Simulation summary

formula  space group  system  method  magnetic moment [Bohr magnetons per atom]
CoAl  P6/mmm  -  r2SCAN meta-GGA  0.7
AgScMnCl$_{6}$ (silver scandium manganese chloride)  P312, No. 149  -  DFT (PBEsol)  0.6
nickel orthosilicate spinel  -  (110) in-plane biaxial strain of -0.8%  HSE06 hybrid DFT  0.6
MgVO$_{2}$ (magnesium vanadium oxide)  C2/m, No. 12  uniaxial strain ε = -1% along [100]  HSE06 hybrid DFT  0.0